compound	space group	method	result
Li3ScTi4Co2Ni3Ge5	P1	Boltzmann transport at a constant relaxation time (r2SCAN's bands fitted to HSE06's, with spin-orbit coupling)	power factor S²σ at optimal electron doping at 600 K for a relaxation time of 10 fs 24.9 μW/(cm K²); peak thermoelectric power factor (PF) for electrons along the most favorable axis at 600 K with a constant relaxation time of 10 fs 37.9 μW/(cm K²); power factor S²σ at optimal hole doping at 600 K for a relaxation time of 10 fs 53.8 μW/(cm K²); (S²σ)_max for hole doping along the highest-PF axis (CRTA, τ = 10 fs, T = 600 K) 64.4 μW/(cm K²); m*_cond (n-type, n = 10²¹ cm⁻³, T = 600 K) 1.93 m_0; CRTA Seebeck coefficient α at an n-type doping level of 10²¹ cm⁻³ and 600 K -130 μV K⁻¹
tetraphosphorus triselenide (P4Se3)	P2_1/m	Boltzmann transport at a constant relaxation time (r2SCAN's bands fitted to HSE06's, with spin-orbit coupling)	power factor S²σ at optimal electron doping at 600 K for a relaxation time of 10 fs 22.6 μW/(cm K²); peak thermoelectric power factor (PF) for electrons along the most favorable axis at 600 K with a constant relaxation time of 10 fs 28.3 μW/(cm K²); power factor S²σ at optimal hole doping at 600 K for a relaxation time of 10 fs 27.8 μW/(cm K²); (S²σ)_max for hole doping along the highest-PF axis (CRTA, τ = 10 fs, T = 600 K) 43.8 μW/(cm K²); m*_cond (n-type, n = 10²¹ cm⁻³, T = 600 K) 1.92 m_0; CRTA Seebeck coefficient α at an n-type doping level of 10²¹ cm⁻³ and 600 K -116 μV K⁻¹
PtGeTe	Pca21	Boltzmann transport at a constant relaxation time (r2SCAN's bands fitted to HSE06's, with spin-orbit coupling)	power factor S²σ at optimal electron doping at 600 K for a relaxation time of 10 fs 21.4 μW/(cm K²); peak thermoelectric power factor (PF) for electrons along the most favorable axis at 600 K with a constant relaxation time of 10 fs 28.5 μW/(cm K²); power factor S²σ at optimal hole doping at 600 K for a relaxation time of 10 fs 75.5 μW/(cm K²); (S²σ)_max for hole doping along the highest-PF axis (CRTA, τ = 10 fs, T = 600 K) 83.2 μW/(cm K²); thermopower of the undoped material at 600 K 175 μV K⁻¹; m*_cond (n-type, n = 10²¹ cm⁻³, T = 600 K) 0.49 m_0